First-principles data

Formula & Case & Method & Remark & (+6/+5) charge transition level above the a-In2O3 VBM [eV] \\
\hline
O vacancy with 2 N in place of 2 O beside it near the interface of amorphous HfO2 on amorphous In2O3 & within non-crystalline In2O3, 0.6 Å from interface no. 1 & r²SCAN & one site in one model; a metastable level in HSE06; the glass itself may hold the carrier; includes a wider rearrangement of the stack; an unsure charge correction; the same calculation in HSE06 missed its lab check & 0.99 \\